DFT results

cesium hydrogen sulfide (P2₁/m) was studied in r²SCAN+rVV10, where its ΔE_f equals -0.9 eV per atom. As measured, CsSH (Pm-3m) has a formation enthalpy of -263 kJ/mol (298 K).
Ba₄Nb₃O₁₀ (I4/mmm) was studied in r2SCAN, where its ΔE_f equals -3.1 eV per atom.
Within r2SCAN, ScTi₄N₆ (Cmcm) is found to have a total magnetic moment per atom of 0.0 μB per atom.
Fe₇Ga₃ (R3̄m) was studied in r2SCAN, where its total magnetic moment per atom equals 1.8 μB per atom.